{"compound": "GeSe", "space_group": "R-3m", "system": "sheet, 1 layer", "method": "r2SCAN+rVV10", "conduction-band effective mass [m_0]": 0.31}
{"compound": "monoclinic Al1 As1 In3 Sb3", "space_group": "Cm", "method": "OFR2", "remark": "doubtful: the gap is so narrow that the bands may be inverted", "conduction-band effective mass [m_0]": 0.03}
{"compound": "monoclinic S3 Te1 W2", "space_group": "C2/m", "system": "atomically thin sheet, number of layers: 2", "method": "BEEF-vdW", "conduction-band effective mass [m_0]": 0.46}
{"compound": "monoclinic Ag2 Hg1 S3 Si1 Te1", "space_group": "Cm", "method": "r²SCAN", "conduction-band effective mass [m_0]": 0.17}
{"compound": "KNa2Au3C6", "space_group": "C2/m", "method": "LDA", "conduction-band effective mass [m_0]": 0.31}
{"compound": "monoclinic Hf5 S7 Se3", "space_group": "Cm", "method": "r2SCAN+D3(BJ)", "remark": "doubtful", "conduction-band effective mass [m_0]": 0.58}
{"compound": "BiSeI", "space_group": "P21/m", "system": "sheet, 2 layers", "method": "LDA", "conduction-band effective mass [m_0]": 0.19}
{"compound": "monoclinic At4 Ba4 Pb1", "space_group": "C2/m", "method": "r²SCAN", "conduction-band effective mass [m_0]": 0.44}